DFT results

Ta0.5Nb0.5N in P-6m2, random alloy by r²SCAN => mean nearest-neighbour Ta–N distance 2.22 Å, mean nearest-neighbour Nb–N distance 2.24 Å
Al3Ni2Y in P6/mmm, Cu at infinite dilution by r²SCAN (remark: it replaces Ni) => solution energy at the solubility limit -0.02 eV, solute-induced volume change 2.5 Å³ per solute atom
PtOF2 in Pca2_1, O on the F site, site 4a at 0.16 0.73 0.17 by r2SCAN+rVV10 with HSE06 band edges (remark: further charges may be stable) => ZPL for capture of a valence-band hole (initial charge state -1) 1.93 eV, relaxation energy E_rel (hole capture, initial charge -1) 0.17 eV, avg. phonon energy (h⁺ capture at q = -1) 48 meV, HR factor S, lower limit (h⁺ capture, charge state -1) 3.6, classical barrier height Eb for nonradiative h⁺ capture at q = -1 4.46 eV, photoluminescence peak energy for radiative recombination of a valence-band hole with the defect in charge state -1 1.75 eV
zinc-blende GaP, Mg-H pair (Mg_Ga–H_i) by r²SCAN => transition level ε(0/-2) measured from the VBM 1.48 eV
Hg2SrO2Cl2 in P2_1/c, Hg vacancy, site 4e at 0.4 0.67 0.37 by HSE06 => transition level ε(+2/+1) measured from the VBM 0.89 eV, transition level ε(+2/+1) measured down from the CBM 2.19 eV, transition level ε(-1/-2) measured from the VBM 1.63 eV, transition level ε(-1/-2) measured down from the CBM 1.45 eV
Y2BaSi2O7F2 in P-1, F vacancy, site 2i at 0.35 0.48 0.07, in the growth that favours it most by r2SCAN with HSE06 band edges (remark: further charges may be stable) => formation energy with the Fermi level at midgap -0.32 eV
SnHgEu in P6_3mc, neutral Eu vacancy, Eu-rich by r²SCAN => formation energy without structural relaxation 2.45 eV, change in total magnetic moment -8.1 μ_B
K4GeSe4 in P-43n, As replacing Se, site 24i at 0.1 0.35 0.61 by HSE06 => transition level ε(+2/+1) measured from the VBM 0.03 eV, transition level ε(+2/+1) measured down from the CBM 3.20 eV, transition level ε(+1/0) measured from the VBM 1.16 eV, donor ionization energy (+1/0) 2.08 eV, acceptor ionization energy (0/-1) 2.03 eV, transition level ε(0/-1) measured down from the CBM 1.20 eV
MoDyO4Cl in C2/m, O vacancy, site 4i at 0.46 0 0.2, in the growth that favours it most by r2SCAN with HSE06 band edges (remark: further charges may be stable) => formation energy with the Fermi level at midgap 1.12 eV
zircon-type ZrSiO4, N replacing O by HSE06 => emission bandwidth at 300 K for electron capture by a center of charge 0 0.77 eV
Ca8AsP3I4 in R-3m, P vacancy by r2SCAN+rVV10 with HSE06 band edges (remark: further charges may be stable) => number of unpaired electrons in the +2 charge state 1, number of unpaired electrons in the +1 charge state 0.00
MnKO4 in Pnma, (100) facet, O-terminated, with Mn, 2 O and KO beneath, from the bulk band edges by HSE06 => E_vac − E_CBM 6.08 eV